r2SCAN meta-GGA run on Sr2FeIrO6 (strontium iron iridium oxide) (I4/mmm, No. 139) finished: ρ_calc = 7.09 g/cm^3, energy above the lowest-energy combination of other phases = 14 meV atom⁻¹, cohesive energy E_c = 5.32 eV atom⁻¹, D(E_F) = 0.28 per eV per atom
DFT (PBE) run on TlAg3Te2 (Pmn21) finished: ρ_calc = 7.39 g/cm^3, energy above the lowest-energy combination of other phases = 27 meV atom⁻¹, cohesive energy E_c = 2.53 eV atom⁻¹
DFT (PBE) run on LiBeN (lithium beryllium nitride) (P21/c, No. 14) finished: ρ_calc = 1.94 g/cm^3, cohesive energy E_c = 4.41 eV atom⁻¹
r²SCAN+U run on Sr2FeTcO6 (strontium iron technetium oxide) (I4/m, No. 87) finished: ρ_calc = 5.82 g/cm^3, D(E_F) = 0.30 per eV per atom